Calculated properties

Compound, System, Method, Remark, Highest harmonic wavenumber of H [cm-1], Bader charge of H [e]
an O vacancy holding one H in amorphous InGaZnO4 (cooled at 3 K/ps), "charge -1, with H bonded to In at 1.75 Å, and 2.41 Å from the nearest O", r2SCAN, a learned potential made the glass; this method's wavenumbers just missed their lab check, 1671, -0.40